[optB88-vdW] nickel(II) telluride (NiTe) (R3m, #160), (11-20) face, 5.2 Å thick film: near-Fermi-level density of states (DOS, window half-width ≈ 0.2 eV) = 0.779 states/eV per atom
[hybrid DFT (HSE06)] ScHf4Rh5 (P4/mmm): near-Fermi-level density of states (DOS, window half-width ≈ 0.2 eV) = 0.657 states/eV per atom